Simulation summary

## O-vacancy defect near the interface of an amorphous Al2O3 film on amorphous In3GaZn2O8, d = 2.3 Å from interface 1 into a-In3GaZn2O8, first shell 2 Ga / 1 Zn
HSE06 results
remark: one site in one model; one charge is only metastable; includes a wider rearrangement of the stack; not converged with the cell's size; a lower structure may be missing; this method missed its lab check
ε(+2/+1) − E_VBM, a-In3GaZn2O8: 3.58 eV
CTL (+2/+1) depth below the a-In3GaZn2O8 CBM: -1.31 eV
ε(+2/+1) − E_VBM, a-Al2O3: 3.42 eV
CTL (+2/+1) depth below the a-Al2O3 CBM: 2.02 eV

## near-interfacial O_i defect in an a-HfO2/a-In3GaZn2O8 stack, 1.8 Å into the amorphous In3GaZn2O8 from interface 1, bonded to 1 Hf + 1 In + 1 O at charge +2, bonded to 2 Hf + 1 Zn at charge -2
HISS results
remark: one site in one model; a metastable level in HSE06; its depth differs with its charge; the same calculation in HSE06 missed its lab check
ε(-1/-2) − E_VBM, a-In3GaZn2O8: 1.77 eV